Computed values

[SOGGA11] FrAgF5 in C2/m (remark: doubtful: it relaxed to a cell whose proportions differ from the given one's by over 8%): calculated band gap = 0.00 eV
[vdW-DF3-opt1] hexagonal close-packed aluminum: lowest optical phonon at the zone centre (negative if imaginary) = 133.8 cm⁻¹
[PET-MAD-S 1.6 (machine-learned potential)] ordered Mg0.25Zn0.75Se0.75Te0.25 in P3m1: volume = 25.1 Å³ per atom
[PET-OMat-S (machine-learned potential)] Sr2ZnCd3Ga2Si2 in C2: lowest optical phonon at the zone centre (negative if imaginary) = 60.26 cm⁻¹
[DFT (r2SCAN)] titanium(IV) sulfide in I4/m (remark: without LO-TO splitting): highest zone-center phonon frequency = 418 cm⁻¹
[HSE06+D3(BJ)] InGa5Se5S in Cm: bulk modulus = 37 GPa
[r2SCAN+D3(BJ)-ATM] SrLaAgSe3 in Cmcm: hole mass (harmonic mean over directions) = 0.759 m_e
[GFN1-xTB (tight binding)] Sn2PbSi5 in Cmm2: volume = 25.7 Å³ per atom
[DFT (r2SCAN)] silver indium telluride in I-42m: mean electron effective mass = 0.21 electron masses
[hybrid DFT (HSE06)] Sr2AuSb in I4/mmm: lattice constant a = 5.594 Å, lattice constant c = 7.880 Å, density = 6.653 g/cm³, mean distance to the nearest neighbour = 3.421 Å, mean distance from Sr to its 8 nearest neighbours = 3.421 Å
[mBJ] MnRe3Ga4Si4 in I4mm: calculated band gap = 0.33 eV
[DFT-PBEsol] Y2In in P63/mmc, +2.4% uniaxial strain along [1-100], other dimensions held: density of states within about 0.2 eV of the Fermi level = 1.347 states/eV per atom, energy relative to the unstrained cell = 4.144 meV/atom, uniaxial stress, positive in tension = 2.063 GPa